O vacancy decorated with NH near the interface of amorphous HfO₂ on amorphous In₂O₃, 1.3 Å into the amorphous In2O3 from interface 1 by HISS (remark: one site in one model; shallow levels aren't counted; the passivant doesn't stay bonded at the defect; the defect moves or rebonds away from this site; includes a wider rearrangement of the stack; a more oxidized form may be more stable; its depth differs with its charge) => most stable defect charge state with the Fermi energy at the amorphous In₂O₃ valence-band edge 6 e